Calculated properties

LiYCdBr6 (P-31c) | r2SCAN+rVV10 | distance to the next valence band 0.03 eV
cubic NaAu3HfTe4 (P-43m) | r2SCAN+rVV10 | distance to the next valence band 0.00 eV
CsTlMgBr4 (P21/m) | r2SCAN+rVV10 | distance to the next valence band 0.19 eV
monoclinic CdB2O2(OH)4 (C2/c) | DFT-r2SCAN | distance to the next valence band 0.13 eV
tetragonal NaCdScF6 (P42nm) | DFT-r2SCAN | distance to the next valence band 0.00 eV
orthorhombic Rb2SrCl4 (Pbam) | r2SCAN+rVV10 | distance to the next valence band 0.00 eV
RbPt2Se3 (R-3m) | r2SCAN+rVV10 | distance to the next valence band 0.14 eV
monoclinic Li2PbI4 (C2/m) | r2SCAN+rVV10 | distance to the next valence band 0.36 eV
triclinic Mg2CdO2(SO4) (P-1) | DFT-r2SCAN | distance to the next valence band 0.05 eV
rhombohedral K2PbSnBr6 (R3) | r2SCAN+rVV10 | distance to the next valence band 1.45 eV
tetragonal TlBi2O4Cl (P4/mmm) | DFT-r2SCAN | distance to the next valence band 0.29 eV
orthorhombic CsPdH (Cmcm) | r2SCAN+rVV10 | distance to the next valence band 0.10 eV
monoclinic Li3TbBi2S6 (C2/m) | DFT-r2SCAN | distance to the next valence band 0.71 eV
monoclinic C4H10BN3 (P21/c) | r2SCAN+rVV10 | distance to the next valence band 0.00 eV
trigonal TlCdAsCl6 (P312) | r2SCAN+rVV10 | distance to the next valence band 1.15 eV
BaSrAsI (R3m) | r2SCAN+rVV10 | distance to the next valence band 0.00 eV
cubic Tl2PaSbO6 (Fm-3m) | DFT-r2SCAN | distance to the next valence band 0.42 eV
monoclinic Ca3USc2As6 (C2/m) | DFT-r2SCAN | distance to the next valence band 0.00 eV
tetragonal K4MgH6 (P4/mnc) | DFT-r2SCAN | distance to the next valence band 0.00 eV
orthorhombic Sr4CrN4 (Pnma) | DFT-r2SCAN | distance to the next valence band 0.00 eV
pyrochlore terbium titanate | DFT-r2SCAN | distance to the next valence band 0.00 eV
triclinic C24H18Cl2N4O2 (P-1) | r2SCAN+rVV10 | distance to the next valence band 0.29 eV
orthorhombic vanadium dioxide fluoride (Pbcm) | r2SCAN+rVV10 | distance to the next valence band 0.05 eV
orthorhombic caesium magnesium phosphate (Pnma) | DFT-r2SCAN | distance to the next valence band 0.00 eV
orthorhombic Li3AlAs2 (Ibam) | DFT-r2SCAN | distance to the next valence band 0.11 eV
tetragonal Cu2InAlTe4 (I-42m) | r2SCAN+rVV10 | distance to the next valence band 0.00 eV
tetragonal Cs2KReO4 (I-4) | DFT-r2SCAN | distance to the next valence band 1.91 eV
monoclinic Na3AcBi2Se6 (C2/m) | r2SCAN+rVV10 | distance to the next valence band 0.04 eV
PbCeWO6 (P-31c) | DFT-r2SCAN | distance to the next valence band 0.95 eV
monoclinic C11H12N4O (C2/c) | r2SCAN+rVV10 | distance to the next valence band 0.00 eV
monoclinic C6H8O2 (C2/m) | r2SCAN+rVV10 | distance to the next valence band 0.09 eV
trigonal HgZnCr2O8 (P-3m1) | DFT-r2SCAN | distance to the next valence band 0.00 eV